First-principles data

Formula	Space group	Functional	Result
Mg₄Rh₅Ir	P4/mmm	DFT (r2SCAN)	field gradient Vzz (Ir) -12.8 ×10²¹ V/m²; field gradient's asymmetry (Ir) 0.00; quadrupole coupling size (Ir) 252 MHz; highest NQR line (Ir) 126 MHz
Cs₂IrF₇	C2/c	DFT (r2SCAN)	field gradient Vzz (Ir) -70.7 ×10²¹ V/m²; field gradient's asymmetry (Ir) 0.10
Ni₅Pt	P6̄2m	DFT (r2SCAN)	field gradient Vzz (Pt) 0.79 ×10²¹ V/m²; field gradient's asymmetry (Pt) 0.00
SrIrGe	P2₁3	DFT (r2SCAN)	field gradient Vzz (Ir) 20.5 ×10²¹ V/m²; field gradient's asymmetry (Ir) 0.00
Y₂Ir₂Sn	Immm	DFT (r2SCAN)	field gradient Vzz (Ir) 23.2 ×10²¹ V/m²; field gradient's asymmetry (Ir) 0.83; quadrupole coupling size (Ir) 458 MHz; highest NQR line (Ir) 254 MHz
HT-TiPtGe	Pnma	DFT (r2SCAN)	field gradient Vzz (Pt) -3.38 ×10²¹ V/m²; field gradient's asymmetry (Pt) 0.28
KCuHgBr₄	P2₁/m	r2SCAN+rVV10	field gradient Vzz (Hg) -32.1 ×10²¹ V/m²; field gradient's asymmetry (Hg) 0.31; quadrupole coupling size (Hg) 300 MHz; highest NQR line (Hg) 152 MHz
Pt2Zn13	P-1	DFT (r2SCAN)	field gradient Vzz (Pt) 6.45 ×10²¹ V/m²; field gradient's asymmetry (Pt) 0.85
Li₈AuIn₂	R3̄m	DFT (r2SCAN)	field gradient Vzz (Au) 11.0 ×10²¹ V/m²; field gradient's asymmetry (Au) 0.00; quadrupole coupling size (Au) 145 MHz; highest NQR line (Au) 72.7 MHz
Ti₅Au₂C₃	R3̄m	DFT (r2SCAN)	field gradient Vzz (Au) -32.5 ×10²¹ V/m²; field gradient's asymmetry (Au) 0.00; quadrupole coupling size (Au) 430 MHz; highest NQR line (Au) 215 MHz
Nb₁₄RhIr	Cmmm	DFT (r2SCAN)	field gradient Vzz (Ir) 24.6 ×10²¹ V/m²; field gradient's asymmetry (Ir) 0.32; quadrupole coupling size (Ir) 486 MHz; highest NQR line (Ir) 247 MHz
LaPt2Al	P63/mmc	DFT (r2SCAN)	field gradient Vzz (Pt) 18.8 ×10²¹ V/m²; field gradient's asymmetry (Pt) 0.00
La₃Ag₃Au₂	P6̄2m	DFT (r2SCAN)	field gradient Vzz (Au) 20.8 ×10²¹ V/m²; field gradient's asymmetry (Au) 0.00; quadrupole coupling size (Au) 275 MHz; highest NQR line (Au) 138 MHz
Ni2PdPtTe6	R3	DFT (r2SCAN)	field gradient Vzz (Pd) 0.18 ×10²¹ V/m²; quadrupole coupling size (Pd) 2.89 MHz; highest NQR line (Pd) 0.866 MHz; field gradient Vzz (Pt) 3.30 ×10²¹ V/m²; field gradient's asymmetry (Pt) 0.00
Cu4AuGe	Imma	DFT (r2SCAN)	field gradient Vzz (Au) -7.85 ×10²¹ V/m²; field gradient's asymmetry (Au) 0.25; quadrupole coupling size (Au) 104 MHz; highest NQR line (Au) 52.5 MHz
Hf₅Ru₄Au	P4/mmm	DFT (r2SCAN)	field gradient Vzz (Au) 2.72 ×10²¹ V/m²; field gradient's asymmetry (Au) 0.00; quadrupole coupling size (Au) 35.9 MHz; highest NQR line (Au) 18.0 MHz
TiNb₆Au	Amm2	DFT (r2SCAN)	field gradient Vzz (Au) 25.8 ×10²¹ V/m²; field gradient's asymmetry (Au) 0.05
Fe2Ni3Pt2	C2/m	DFT (r2SCAN)	field gradient Vzz (Pt) 2.38 ×10²¹ V/m²; field gradient's asymmetry (Pt) 0.79
bismuth iridate pyrochlore	-	DFT (r2SCAN)	field gradient Vzz (Bi) -7.29 ×10²¹ V/m²; quadrupole coupling size (Bi) 74.4 MHz; highest NQR line (Bi) 12.4 MHz; field gradient Vzz (Ir) -13.5 ×10²¹ V/m²; field gradient's asymmetry (Ir) 0.00
Sc₄Pd₃Pt₂	C2/m	DFT (r2SCAN)	field gradient Vzz (Pt) -14.2 ×10²¹ V/m²; field gradient's asymmetry (Pt) 0.32
Ca2PuIr2	Immm	DFT (r2SCAN)	field gradient Vzz (Ir) 20.4 ×10²¹ V/m²; field gradient's asymmetry (Ir) 0.32; quadrupole coupling size (Ir) 403 MHz; highest NQR line (Ir) 205 MHz
TaPtSi	Pnma	DFT (r2SCAN)	field gradient Vzz (Pt) -5.74 ×10²¹ V/m²; field gradient's asymmetry (Pt) 0.40
Ag₂AuSn	I4̄m2	DFT (r2SCAN)	field gradient Vzz (Au) 2.38 ×10²¹ V/m²; field gradient's asymmetry (Au) 0.00; quadrupole coupling size (Au) 31.5 MHz; highest NQR line (Au) 15.8 MHz
Y₃IrPdAgIn₃	P6̄	DFT (r2SCAN)	field gradient Vzz (Ir) 39.5 ×10²¹ V/m²; field gradient's asymmetry (Ir) 0.00; quadrupole coupling size (Ir) 779 MHz; highest NQR line (Ir) 389 MHz